formula & symmetry & case & method & remark & result \\
\hline
short-circuited WN(0001)/Al0.86Sc0.14N(0001)/WN(0001) capacitor with a wurtzite film and W-terminated electrodes & - & 8 cation planes thick, ordered alloy with zigzag chains of the rarer cation, NiAs-type WN strained to fit the film, abrupt single-domain model & LDA on r2SCAN+rVV10 geometries & the same calculation in HSE06 missed its lab check & electron Schottky barrier height with polarization pointing away from the interface 1.06 eV; electron Schottky barrier height with polarization pointing toward the interface 1.75 eV; E_F − E_V at the interface that the polarisation points away from 2.31 eV; hole Schottky barrier height with polarization pointing toward the interface 1.61 eV \\
baddeleyite (O2Zr) & - & Ni_Zr, charge -1, spin 1/2, about C1 symmetry, nucleus: Zr with 7 O at 2.05 to 2.30 Å, 3.8 Å from the atom with the most spin & hybrid DFT (HSE06) & hardly checked against measurements for such a metal; the isotropic part is numerically unsure by about 3 MHz; the isotropic part lacks core polarization & zirconium-91 principal hyperfine coupling (smallest in magnitude) 4.59 MHz; ⁹¹Zr hyperfine interaction tensor eigenvalue of second-largest magnitude 4.63 MHz; largest-magnitude principal value of the ⁹¹Zr hyperfine tensor 7.63 MHz \\
amorphous SiO2 with a surface F coverage of 4.1 nm⁻² & - & etch step (*O)SiF3 + ClF3(g) → *OClF2 + SiF4(g) (ClF3 breaking the last Si-O back bond; once the site has reacted with 2 HF), at the Si that starts bonded to F at 1.56, F at 1.57, F at 1.57 and O at 1.60 Å, whose 1.60 Å bond breaks, 1.45 nm² cell & r2SCAN+rVV10 & one patch of a glass that a learned potential made; one site of one small amorphous model; the surface is metastable, as it has a lower form; so low a frequency is only rough & TS imag. freq. (lower limit) 41 cm⁻¹ \\
monoclinic HfO2 & P21/c & F on O's site next to Y on Hf's site, charge +1, spin 1/2, on the O site with 3 Hf at a mean 2.08 Å, about C1 symmetry, nucleus: Hf with 7 O at 2.04 to 2.24 Å, 2.15 Å from the atom with the most spin & DD-PBE0 on HSE06 geometries & the isotropic part lacks core polarization & isotropic hyperfine coupling constant of ¹⁷⁷Hf -16.5 MHz; ¹⁷⁷Hf anisotropic hyperfine parameter b (A∥ = a + 2b) -0.70 MHz \\